First-principles data

4H-SiC (space group P6_3mc), complex of a P substitutional on C and a vanadium substitutional on Si, 4H host, defect with charge 0 and trigonal C3v symmetry / PBEsol at r2SCAN's lattice / average P–Si bond length over 3 bonds to the defect P: 2.165 Å